| crystal | system | theory | remark | I–Si distance in the transition state, breaking bond [Å] | imaginary frequency of the transition state (magnitude, rigid slab) [1/cm] | q_ads(TS), net Bader charge [e] | zero-point vibrational energy correction to the forward reaction barrier [eV] |
|---|---|---|---|---|---|---|---|
| iodine loss from adsorbed SiH2I2 (SiH2I2* → SiH2I* + I*) on the Si-terminated C54-TiSi2(111) slab carrying 3.7 preadsorbed N(CH3)2/nm² | simulation cell of 1.36 nm² in the surface plane | rev-vdW-DF2 | the layer rearranges into a higher form than its reference, and a lower one may exist | 2.61 | 43 | -0.26 | -0.04 |